Calculated properties

Q: What does r2SCAN+U give for Ti<sub>4</sub>W<sub>6</sub>O<sub>25</sub> (I-4)?
A: The modulus of rigidity (G) is 78 GPa and the E-modulus is 203 GPa.